At the HSE06 + transition-state theory with a kT/h prefactor level, an O vacancy near the interface of amorphous Al2O3 on bixbyite In2O3(001) (0.0 Å into the bixbyite In2O3 from interface 1, total charge +1, reaction: H in the O vacancy → the vacancy + H on a nearby anion) (remark: one path at one site in one model; the products have a lower arrangement; not checked against measurements) shows a base-10 logarithm of the reverse rate constant (s⁻¹) including zero-point energy at 125 °C of 0.0 and a base-10 logarithm of the reverse rate constant (s⁻¹) including zero-point energy at 400 °C of 5.5.
According to rev-vdW-DF2, the surface reaction Co(TMEDA)Cl2(ads) + AlCl2(ads) → Co(TMEDA)Cl(ads) + AlCl3(ads) on CoAl(110) with Al/Co termination (tmeda: tetramethylethylenediamine) (remark: this method puts whole depositions too far uphill) has an energy of reaction with all species adsorbed separately of -0.57 eV.
According to optB88-vdW on rev-vdW-DF2 geometries, an ordered monolayer of the thiol C10H5F17S (R-SH → RS* + ½ H2, R = 1H,1H,2H,2H-perfluorodecyl) on bare (110)-oriented molybdenum surface (surface density 2.38 molecules per nm², 1 in each cell) (remark: not checked against measurements; noisy by about 0.05 eV) has a bare-substrate work function of 4.85 eV.
At the r²SCAN level, Fd-3m Ge_(1−x)In_x with x = 0.463% (2.0×10²⁰ substitutional In atoms per cm³) (periodic charge-neutral doping, pristine r2SCAN lattice constants, SOC not included, using the L-valley conduction band edge) (remark: not checked against measurements) shows an energy separation of the Γ valley from the lowest conduction band minimum in the undoped crystal of -0.062 eV, a doping-induced shift of the Γ valley relative to the conduction band edge of 0.004 eV, a Δ-valley energy at 0.81 Γ–X relative to the CBM (undoped) of 0.346 eV and a doping-induced change in the Δ-valley energy (k = 0.81 ΓX) relative to the conduction band edge of -0.007 eV.
At the r²SCAN level, the point defect Os_Hf in monoclinic HfO2 (P2_1/c) (N↑ − N↓ equivalent to 2 μB at q = 0 and 1 μB at q = -1) (remark: the host also self-traps holes; such barriers missed their lab check, and real ones can be far lower) shows a Marcus hole-capture barrier, q = -1 of 1.40 eV.
According to RPBE//rev-vdW-DF2, the reaction Mo(NH3)Cl4* → MoCl4* + NH3* on Mo/N-terminated β-Mo2N(001) (remark: this method puts whole depositions too far uphill; the program warned about an electronic state) has an energy of reaction with all species adsorbed separately of -0.06 eV.
According to ωB97X-D3(BJ), gaseous LaCl2(SMe)⁻ (doublet, anion of: dichloro(methanethiolato)lanthanum) has a Hirshfeld charge of the lanthanum atom of 0.23 e, a Hirshfeld (stockholder) charge of each Cl atom of -0.42 e, a Hirshfeld charge on the methanethiolato ligand of -0.38 e, a Hirshfeld spin density on La of 0.92, a Hirshfeld ρs per Cl atom of 0.01 and a Hirshfeld spin population on the methanethiolato ligand of 0.05.
According to PBEsol on r2SCAN+rVV10 geometries, a free-standing (100) film of 12 cation layers cut from anatase (I41/amd) TiO2 (bare) (remark: not checked against measurements) has a surface energy per unit area (mean of both faces) of 0.70 J/m^2 and an absolute difference in E_vac between the top and bottom surfaces of 0.02 eV.
At the B2GP-PLYP-D3(BJ)//ωB97X-D3(BJ) level, the gas-phase dissociative electron attachment e⁻ + tBuCl → CH3CClCH3 + CH3⁻ (parent molecule: tert-butyl chloride) (remark: not checked against measurements) shows a minimum energy thermochemically required for the reaction at 0 K of 3.63 eV.
According to r2SCAN+rVV10, the reaction Zn-O + H2O → Zn-OH + H-O of one molecule with one Zn-O bond in Zn2SiO4 (amorphous) (one representative site: d(Zn–O) = 2.07 Å, attacked Zn neighbors 5 O, leaving O neighbors 1 Si + 3 Zn, ∠Zn–O–X = 96°, 117°, 121° from this bond) (remark: a learned potential made the glass; other bonds change too) has a change in zero-point energy on forming the prereaction complex from the gas-phase molecule and the empty glass of 0.14 eV and a zero-point energy correction to the reaction energy (relative to the free gas and the empty glass) of 0.13 eV.
According to HSE06 on r2SCAN geometries, an O atom (neighbours Ga at 1.84 Å (which has 4 O), Ga at 1.88 Å (4 O), Ga at 1.90 Å (5 O); 2.46 Å from the defect) at interstitial H (charge -1; as H on metal; nearest metals Ga at 1.6 Å, Ga at 2.1 Å, Ga at 3.0 Å, Ga at 3.1 Å and Zn at 3.3 Å) in amorphous gallium zinc oxide with an atomic Ga:Zn ratio of 5:1 (remark: such values missed their lab check; a learned potential made the glass; usually not the lowest form at this charge; includes a lasting rearrangement of the glass) has a ¹⁷O quadrupolar coupling constant C_Q of 5.91 MHz and an EFG asymmetry parameter η of 0.32.
At the ωB97M-V//r2SCAN+rVV10 level, the ligand transfer F* + SiCl2(CH3)2 → Cl* + SiFCl(CH3)2, which hands Cl to a top Hf atom (originally bonded to 6 F) on a-HfF4 (A = 1.39 nm² per surface cell) (remark: r2SCAN+rVV10 missed its lab check on barriers; one site of one small amorphous model) shows a reaction barrier with respect to the adsorbed reactant of 0.63 eV, a TS energy relative to separated reactants of -0.13 eV, a reverse reaction barrier with the products still adsorbed of 0.93 eV and an overall activation energy with desorption included, taken as the largest climb from any state to a later one of 0.78 eV.
According to HSE06 on r2SCAN geometries, crystalline InAs (F-43m) containing 6.25 Sn_In impurities per hundred In sites (1.1×10²¹ cm⁻³) (ordered neutral dopants, r2SCAN+rVV10 lattice parameters of the pristine host, spin-orbit coupling neglected) (remark: not checked against measurements) has a change in VBM energy due to doping, with the host atom cores as reference of -0.074 eV, a VBM spectral weight of 99 %, a Sn character at the top of the valence band of 1.1 %, a conduction-band shift ΔEc relative to the undoped crystal, aligned at the host cores of -0.203 eV, a Bloch spectral weight of the CB edge of 97 % and a Sn contribution to the conduction band minimum of 4.5 %.
According to r2SCAN+rVV10//rev-vdW-DF2, WAl5 (P6322) (remark: not checked against measurements) has a ΔfG at T = 200 °C within the harmonic approximation of -0.149 eV per atom, a ΔfG at T = 300 °C within the harmonic approximation of -0.145 eV per atom and a ΔfG at T = 400 °C within the harmonic approximation of -0.140 eV per atom.
At the r2SCAN+rVV10 level, ZrO2 (polar orthorhombic Pca2₁) doped with Y on 6.25% of the cation sublattice and charge-balanced by vacancies on 1.56% of O sites (-3% biaxial strain relative to the polar phase's (001) plane, lowest-energy orientation for this phase, one Zr30Y2O63 SQS cell) (remark: not checked against measurements) shows an energy difference from the polar Pca2_1 film, E − E_film(Pca2_1) of -61.0 meV per formula unit.
At the HSE06 level, the point defect Cu_Hf in hafnon (HfSiO4) (charge-state-specific ground-state geometry) (remark: the supercell may bias an open shell's anisotropy; not checked against measurements) shows a rate of change of the formation energy with equibiaxial tensile strain in (001), charge -2, Fermi level at the top of the valence band of 83 meV/%, a dE_f/dε for uniaxial stress ∥ [100] (ε > 0 in tension, q = -2, EF = E_VBM, min. over orientations) of 30 meV/% and a maximum strain derivative of the defect formation energy over orientations, uniaxial tension along [100], charge state -2, Fermi level at the VBM of 48 meV/%.